DFT results

C<sub>10</sub>H<sub>7</sub>N<sub>3</sub> (P-1, #2) / TASK / calculated band gap 2.73 eV
Rb<sub>3</sub>NbSe<sub>3</sub>Te (R3m, #160) / r2SCAN / volume 37.9 Å³ per atom
Ba<sub>2</sub>RuCdO<sub>6</sub> (Fm-3m, #225) / PBEsol / volume 14.0 Å³ per atom
moganite (SiO2) (C2/c) / GLLB-SC / electron effective mass 0.54 electron masses; vs lab value: SiO2 (amorphous): electron mass 0.5 m_e (film, tunnelling effective mass, thermally grown thin oxide, Fowler-Nordheim tunnelling)
tantalum disulphide (R3m, #160), under an applied pressure of 6 GPa / LDA / density of states within about 0.2 eV of the Fermi level 0.715 states/eV per atom / mean Fermi velocity 3.126 10⁵ m/s
AsOF (Cc, #9), under an applied pressure of 2 GPa / r²SCAN+D3(BJ) / volume 14.6 Å³ per atom
Ti<sub>4</sub>MnAg<sub>3</sub> (P4/mmm, #123) / MACE-MPA-0 (machine-learned potential) (remark: without LO-TO splitting) / highest zone-center phonon 229 cm⁻¹
Mo<sub>10</sub>B<sub>4</sub>AsP (I422, #97), uniaxial strain ∥ [100]: +1% / PET-OMAD-S (machine-learned potential) / volume 12.4 Å³ per atom
VMn<sub>3</sub> (Pm-3m, #221) / LDA (remark: doubtful: it includes the strain energy of another functional's geometry) / formation energy 0.06 eV per atom
Al4N2AsSb (Pmm2) / PET-OMAD-S (machine-learned potential) (remark: without LO-TO splitting) / highest zone-center phonon 671 cm⁻¹
Rh<sub>3</sub>Cu<sub>2</sub>Ag<sub>2</sub> (Cmcm, #63) / PBEsol+DMFT / largest lasting moment of a d shell in the paramagnet 0.278 μB / largest instantaneous moment of a d shell 1.275 μB / mass enhancement of the quasiparticles 1.278
HfNb2Ta6C6 (Immm) / r2SCAN / volume 13.2 Å³ per atom
Na3LuCl6 (R-3) / HSE06+BSE (remark: doubtful) / binding energy of the lowest direct exciton 2.003 eV / energy of the lowest bright exciton 5.030 eV / refractive index at 589 nm with excitons 1.794
carbon bisulfide (Pbcn, #60) / LDA / formation energy 0.35 eV per atom
In<sub>3</sub>ScO<sub>6</sub> (R-3, #148) / r2SCAN / electron effective mass 0.27 electron masses
Ra<sub>4</sub>SrTe<sub>5</sub> (R-3m, #166) / r2SCAN / calculated smallest direct gap 2.505 eV
PtWTe4 (R-3m) / rev-vdW-DF2 / formation energy -0.03 eV per atom
Ba<sub>2</sub>Ag<sub>2</sub>O<sub>2</sub>Se (Immm, #71) / PBEsol (remark: without LO-TO splitting) / highest zone-center phonon 305 cm⁻¹
VPt<sub>3</sub>Se<sub>6</sub>Te<sub>2</sub> (P3m1, #156) / rev-vdW-DF2 (remark: doubtful: the cells may differ in a second way, such as a distortion that only some of them made, so their differences needn't come from the stated change) / density of states within about 0.4 eV of the Fermi level 0.477 states/eV per atom
LaPt4AuGa2 (R-3m) / PBEsol / formation energy -0.61 eV per atom
Ba<sub>3</sub>In<sub>2</sub>As<sub>2</sub>P<sub>2</sub> (Cm, #8), (001) in-plane biaxial strain of +1.5% / SOGGA (remark: doubtful: it relaxed to a cell whose proportions differ from the given one's by over 8%) / volume 29.5 Å³ per atom
La<sub>2</sub>Te<sub>2</sub>HF (P-6m2, #187) / PBEsol / electron effective mass 0.30 electron masses
In<sub>2</sub>CdTe<sub>2</sub> (P2<sub>1</sub>/m, #11) / PBEsol / volume 29.9 Å³ per atom
Rb<sub>4</sub>O<sub>8</sub>ICl<sub>3</sub> (Imm2, #44), uniaxial strain ∥ [010]: -2% / PET-OMAD-S (machine-learned potential) / energy relative to the unstrained cell 0.658 meV/atom / uniaxial stress, positive in tension -0.495 GPa